Within PBEsol ΔSCF on r²SCAN+rVV10 geometries, an O atom (in C11H19O2; bonded to C, and to 2 Mo of the surface; one of 2 alike) of reacted 2,2,6,6-tetramethyl-3,5-heptanedione (enol) (split into C11H19O2 (on Mo) and H (on O)) on (110) surface of molybdenum with a 2×1 superstructure of oxygen in threefold hollows at half-monolayer coverage (0.55 nm⁻² coverage) (remark: not checked against measurements; other products may be lower) is found to have a core-level O 1s binding-energy shift (relative to O bonded to C in gaseous Hthd, after adding the adsorbate-free surface's work function) of 0.37 eV.
Within optB88-vdW//rev-vdW-DF2, CH3CH(CH3)O* → CH3CHCH3* + O* on the Si/Ti-terminated C54-TiSi2(131) surface (lattice parameters a < b < c) (remark: the same calculation in rev-vdW-DF2 missed its lab check) is found to have an intrinsic activation energy of the surface step, from the adsorbed reactant of 1.03 eV.
An O atom (bonded to 1 In and 2 Ga; 3.01 Å from the defect) at interstitial H (charge +1; as a hydroxyl; nearest metals Ga at 2.4 Å, Ga at 2.5 Å, In at 2.6 Å, Ga at 2.9 Å and In at 3.3 Å) in amorphous indium-gallium oxide (1:2 In:Ga) was studied in HSE06 on r²SCAN geometries (remark: such values missed their lab check; a learned potential made the glass; includes a lasting rearrangement of the glass), where its ¹⁷O quadrupolar coupling constant C_Q equals 5.25 MHz.
Within DFT (r2SCAN), a Ga atom (bonded to 5 O; 3.96 Å from the defect) at interstitial H (charge +1; as a hydroxyl; nearest metals Zn at 2.3 Å, Ga at 2.4 Å, Zn at 2.5 Å, Ga at 2.7 Å and Ga at 3.2 Å) in amorphous gallium-zinc oxide (2:1 Ga:Zn) (remark: not checked against measurements; a learned potential made the glass; includes a lasting rearrangement of the glass; without the cell's charged background, about 0.2 eV higher per unit of positive charge; with the core hole its sign may differ) is found to have an initial-state Ga 1s binding energy relative to the average for gallium in the defect-free film of 0.16 eV and an initial-state gallium 1s core-electron binding energy minus that of the same atom without the defect of 0.07 eV.
An O atom (bonded to 3 Ga; 3.12 Å from the defect) at an O vacancy (charge 0; the missing O was bonded to 3 Ga; nearest metals Ga at 1.4 Å, Ga at 1.8 Å, Ga at 2.2 Å, Ga at 3.4 Å and Ga at 3.4 Å) in amorphous In-Ga oxide (In:Ga = 1:5) was studied in HSE06 on r²SCAN geometries (remark: such values missed their lab check; a learned potential made the glass), where its ¹⁷O quadrupolar coupling constant C_Q equals 5.02 MHz.
Within HSE06 on r²SCAN geometries, a recoiling C atom in SiC (P63mc) (4H polytype, on one of the polytype's inequivalent sites, bonded to 4 Si, 192-atom cell at 0 K, kicked along [0.45 0.55 -1 0.12], 26° from pointing at a bonded neighbour, on a line that passes 0.8 Å from the C atom 3.0 Å ahead, one trajectory after a recoil of 51.4 eV) (remark: not checked against measurements) is found to have a trajectory maximum of E_pot − E_pot(perfect crystal) of 41.95 eV.
Within DD-PBE0 on HSE06 geometries, the Zr_Hf–W_Hf center in monoclinic hafnium(IV) oxide (charge 0, spin 1, about C1 symmetry, nucleus: Hf with 7 O at 2.04 to 2.24 Å, 3.4 Å from the atom with the most spin) is found to have an integrated spin magnetization in the atom's Voronoi volume of 0.004 electrons.
BP (F-43m) with Be on 3.12% of the B sites (1.3×10²¹ cm⁻³) (periodic array of neutral dopants, at the undoped r2SCAN lattice, no spin-orbit coupling) was studied in LAK on r²SCAN geometries (remark: the same calculation in HSE06 missed its lab check), where its hole optical mass from rigid-band filling of the pure host to the same carrier concentration equals 0.419 m₀ and its unscreened intraband plasma energy ħω_p of the dopant-free host with the Fermi level rigidly shifted to the same hole density equals 2.10 eV.
A surface Co atom (bonded to 9 Co, and to Br of the adsorbate; level with the adsorbate-free surface's top heavy atom; one of 6 alike) beside intact adsorbed HfBr4 on clean (0001) surface of cobalt (1.19 nm⁻² coverage) was studied in r²SCAN+rVV10, where its minimum Co–Co bond length equals 2.41 angstrom, its longest Co-Co bond distance equals 2.50 angstrom and its surface–adsorbate Co–Br bond length equals 2.68 angstrom.
Within HISS, an In vacancy near the In-terminated InAs(001)/HfO2 interface (3.5 Å into the InAs from interface 2, the lower cation-terminated (001) face of InAs against HfO2, at a site bonded to 4 As) (remark: one site in one model; not converged with the cell's size; the same calculation in HSE06 missed its lab check) is found to have a U_eff = E(q+1) + E(q−1) − 2E(q) at q = -1 of 0.62 eV.
A Zn atom (neighbours O at 1.96, 1.97, 2.02 and 2.37 Å; H at 1.64 Å; nearest metal In at 2.97 Å; 1.64 Å from the defect) at interstitial H (charge -1; as H on metal; nearest metals Zn at 1.6 Å, In at 1.8 Å, Zn at 2.3 Å, Zn at 3.3 Å and In at 3.4 Å) in amorphous indium-zinc oxide (1:2 In:Zn) was studied in HSE06 ΔSCF on r²SCAN geometries (remark: not checked against measurements; a learned potential made the glass; usually not the lowest form at this charge; without the cell's charged background, about 0.2 eV higher per unit of positive charge), where its Zn 2p chemical shift in binding energy, referenced to the average of all Zn sites in the defect-free film equals -0.04 eV.
Within binary-encounter-Bethe (BEB) theory on G0W0 levels//ωB97X-D3(BJ), gaseous SnEt2 (name: diethyltin) (remark: not checked against measurements) is found to have a total electron ionization cross section at 8 eV of 0.0408 Å², a total electron ionization cross section at 10 eV of 0.853 Å², a total electron ionization cross section at 12 eV of 1.81 Å², a total electron ionization cross section at 15 eV of 3.92 Å², a total electron ionization cross section at 20 eV of 8.11 Å² and a total electron ionization cross section at 30 eV of 13.5 Å².
Within DD-PBE0 on HSE06 geometries, the Mg_Hf–La_Hf center in hafnium zirconate (HfZrO4) (Pc, #7) (polar orthorhombic, layer-by-layer Hf/Zr ordering on (001), defect charge 0, total spin 1/2, defect point group ≈ C1) (remark: a lower, rearranged state exists) is found to have a total hafnium spin population of -0.01 electrons, a total lanthanum spin population of 0.00 electrons, a total magnesium spin population of 0.00 electrons, a total oxygen spin population of 1.03 electrons and a total zirconium spin population of -0.02 electrons.
Within detailed balance with unit sticking on RPBE//rev-vdW-DF2, surface-bound Al(CH2CHCH2)(C2H5)2 on aluminum-terminated Ni2Al3(10-11) (remark: the same calculation in rev-vdW-DF2 missed its lab check on binding energies) is found to have a log10 of the desorption rate constant in s⁻¹ at 200 °C of 8.6, a log10 of the desorption rate constant in s⁻¹ at 300 °C of 10.4 and a log10 of the desorption rate constant in s⁻¹ at 400 °C of 11.7.
Within harmonic transition-state theory on rev-vdW-DF2, the reaction Ru(acac)2(CO)2* → Ru(acac)2(CO)* + CO* on Ru(10-15) precovered with 10.6 B per nm² (1.69 nm² cell, acac: acetylacetonate) (remark: this method missed its lab check on clean surfaces' barriers; the surface itself rearranges; the search may have missed a lower arrangement of the layer; DFT didn't follow the whole path; may be too fast, as any rise to the separated fragments isn't counted) is found to have a lg(k_fwd/s⁻¹) at 200 °C of 5.5, a lg(k_fwd/s⁻¹) at 300 °C of 6.9, a lg(k_fwd/s⁻¹) at 400 °C of 7.9 and a log10 of the reactive sticking coefficient at 300 °C of 0.0.
The etch reaction 1/2 Al2O3(s) + 3 CH3SH(g) → Al(SCH3)3(g) + 1.5 H2O(g) of Al2O3(s) (R-3c) was studied in r²SCAN+rVV10, where its overall energy of reaction per atom etched equals 3.17 eV.